bare Ru(0001), surface Ru atom (bonded to 9 Ru, and to Cl of the adsorbate; level with the adsorbate-free surface's top heavy atom; one of 4 alike) beside reacted SiCl4 (split into Cl3Si (on Ru) and Cl (on Ru)), coverage 0.99 per nm²; r2SCAN+rVV10 (remark: other products may be lower); minimum Ru–Ru bond length: 2.58 Å; Ru-Ru bond length (max): 2.74 Å; ruthenium–chlorine bond distance to the adsorbate: 2.45 Å